Crystal, Case, Functional, Remark, "E_seg at the most favorable segregation site, relative to a substitutional site in bulk Rh (negative if bound) [eV]"
fcc Rh symmetric tilt Σ5 (210)/[001] GB with Si solute, 1 solute atom per 0.81 nm², GGA-PBEsol, the same calculation in r2SCAN missed its lab check, -0.95